First-principles data

A Hf atom (bonded to 4 O at 1.99 to 2.30 Å and 1 Hf at 3.37 Å; 1.8 Å from the defect's centre; 4.6 Å into the amorphous HfO2 from the SiO2/HfO2 interface nearest the channel's upper face) at an O vacancy (charge 0; 4.5 Å into the amorphous HfO2 from the SiO2/HfO2 interface nearest the channel's upper face) in a stack of HfO2/SiO2 on Si(001) was studied in r2SCAN ΔSCF on HSE06 geometries (remark: atoms' shifts narrowly missed their lab check; one small model of the interface; a final state kept from drawing electrons into an empty level; the frozen core made Hf's shifts 21% too large in test molecules), where its core-level Hf 4f binding-energy shift (relative to the mean line inside the amorphous HfO2 without the defect) equals -0.79 eV. Within ωB97M-V//ωB97X-D3(BJ), the gas-phase protolysis Pt(CH3)3Cp + N2H4 → Pt(NH2NH)(CH3)3 + CpH (remark: this method missed its lab check on transition metals' reaction enthalpies) is found to have a reaction enthalpy at 298 K of 138.6 kJ/mol, a Gibbs energy of reaction at 100 °C and 1 bar of 135.5 kJ/mol, a Gibbs energy of reaction at 200 °C and 1 bar of 134.2 kJ/mol, a Gibbs energy of reaction at 300 °C and 1 bar of 132.7 kJ/mol and a Gibbs energy of reaction at 400 °C and 1 bar of 131.1 kJ/mol. Within HSE06, vanadium (V, which isn't a vacancy) on Zr's site in monoclinic ZrO2 (P21/c) (charge -1, spin 1, about C1 symmetry, nucleus: V with 7 O at 2.02 to 2.33 Å, part of the defect and with the most spin) (remark: transition-metal guests' couplings missed their lab check; the orbital term is left out, and may be large) is found to have an isotropic ⁵¹V hyperfine coupling a of -141 MHz and an axial ⁵¹V hyperfine coupling b (A∥ = a + 2b) of 22.3 MHz. (111)-oriented polar orthorhombic Hf0.5Zr0.5O2 (space group Pca2_1) between short-circuited (0001)-oriented ruthenium electrodes (N = 6 cation planes, ordered solid solution, hcp Ru coherently strained to the film, abrupt single-domain slab, P measured from cubic Fm-3m fluorite, one monolayer of Mo in place of the top electrode's first plane, polarized away from the top interface) was studied in TASK on r2SCAN+rVV10 geometries (remark: the same calculation in HSE06 missed its lab check), where its electron barrier (interface that the polarization points away from) equals 1.44 eV, its electron barrier (interface that the polarization points toward) equals 2.42 eV, its hole barrier (interface that the polarization points away from) equals 3.89 eV and its hole barrier (interface that the polarization points toward) equals 2.91 eV. Within LC-ωPBE-D3(BJ)/SMD//B3LYP-D4, the aqueous etch step in which H2O, aided by the H2PO4⁻ ion, breaks the Si-O bond of the SiO2 model cluster SiF3-OSiH3 (1 M etchant, 3 more waters treated explicitly, associative channel) (remark: this method missed its lab check; another of the molecules may react from a side branch more easily) is found to have a Gibbs energy barrier at 25 °C (largest rise from the reactants or any minimum reached first) of 51.6 kJ/mol and a log10 of the Eyring rate per bond in s⁻¹ (25 °C, 1 mol/L of etchant) of 3.8. Within r2SCAN, a v_{Ti} center in rutile TiO2 (No. 136) (spin magnetic moments of 1 and 0 μB in charge states -1 and -2, respectively, metastable in charge state -2) (remark: one charge is never the lowest (negative U); depends on the cell's size; the host also self-traps holes; such energies were too low in their lab check) is found to have a vertical photoionization energy (hole release from charge -1) of 2.17 eV. A free-standing 1.19 nm thick (10-10) film of Re (P63/mmc) (10 atomic layers, both faces Re-terminated and cut 0.80 Å above the next layer) was studied in r2SCAN, where its relaxed interlayer spacing (layers 1 and 2 from the top) equals 0.667 Å, its relaxed interlayer spacing (layers 2 and 3 from the top) equals 1.587 Å and its relaxed interlayer spacing (layers 3 and 4 from the top) equals 0.780 Å. Reacted hexafluorobutadiene (split into C4F5 (on Hf and O) and F (on Hf)) on fluorinated monoclinic HfO2(001), with 7.6 bridging F per nm² (coverage 0.95 per nm²) was studied in r2SCAN on r2SCAN+rVV10 geometries (remark: one of several forms of this termination; the surface is metastable, as it has a lower form; other products may be lower), where its shift of the vacuum level by the adsorbate (relative to the adsorbate-free surface) equals -0.18 eV.